Calculated properties

## InGaZnO4 in a low-density amorphous state at 5.24 g/cm³, O atom (bonded to 1 In and 2 Ga at 1.86 to 2.12 Å), defect-free quenched configuration #8
r2SCAN results
remark: such values missed their lab check; a learned potential made the glass
NQCC C_Q for ¹⁷O: 5.29 MHz
quadrupolar asymmetry parameter η_Q: 0.29

## asymmetric 72° GB in hcp Ru with (13 -9 -4 1) of one grain parallel to (-12 5 7 9) of the other
LAK + Landauer transport results
remark: the same calculation in r2SCAN missed its lab check
Sharvin-corrected specific resistance: 0.786 fΩ m²
average probability that an electron coming from the (13 -9 -4 1) grain is reflected: 52.5 %
average probability that an electron coming from the (-12 5 7 9) grain is reflected: 57.3 %
conductance per area from the Landauer formula: 0.6984 ×10¹⁵ S/m²

## InP (#216), tensile loading in the [210] direction, uniaxial stress state
r2SCAN results
small-strain Young's modulus: 77 GPa

## a-In-Ga-O (cation ratio In:Ga = 2:1), O atom (bonded to 4 In; 3.55 Å from the defect) at interstitial H (charge +1; as a hydroxyl; nearest metals In at 2.6 Å, In at 2.6 Å, In at 2.9 Å, In at 3.2 Å and Ga at 3.4 Å)
LAK on r2SCAN geometries results
remark: such values missed their lab check; a learned potential made the glass
NQCC C_Q for ¹⁷O: -1.89 MHz

## amorphous In-Ga-Zn oxide (In:Ga:Zn = 10:1:1), O atom (bonded to 3 In; 3.31 Å from the defect) at an O vacancy holding two H (charge +2; as one H on metal and a hydroxyl; the missing O was bonded to 3 In; nearest metals In at 1.8 Å, In at 2.3 Å, In at 2.3 Å, In at 3.2 Å and In at 3.6 Å)
HSE06 on r2SCAN geometries results
remark: such values missed their lab check; a learned potential made the glass
NQCC C_Q for ¹⁷O: 4.95 MHz

## Sn adatom on freestanding h-BN monolayer with a one-ring, six-atom pore, 6 rim atoms each bonded to one H, transition state for permeation through the layer
r2SCAN+rVV10 results
distortion energy of the sheet: 2.31 eV

## alpha-quartz SiO2, carbon-on-oxygen substitution (C_O), charge -1, spin 1/2, about C1 symmetry, nucleus: O with 2 Si at 1.60 to 1.65 Å, 2.81 Å from the atom with the most spin
DD-PBE0 on HSE06 geometries results
isotropic hyperfine interaction with the oxygen-17 nucleus: -9.15 MHz
axial component of the ¹⁷O hyperfine tensor, (A∥ − A_iso)/2: -4.56 MHz
e²qQ/h for ¹⁷O: -5.11 MHz
spin-up minus spin-down electron count in the atom's Voronoi cell: 0.027 electrons

## hydroxyl-terminated monoclinic HfO2(-111) with 2.3 terminal and 2.3 bridged OH per nm², band of the bend of OH bonded to two Hf (the higher in wavenumber of 2 such; one mode per cell) at the reacting site before the step O-H* + SiMe3Cl → O-SiMe3* + HCl, 1.3 nm² per periodic cell
r2SCAN+rVV10 results
remark: not checked against measurements
integrated IR absorption intensity per cell, polarised along the surface normal: 0.4 km/mol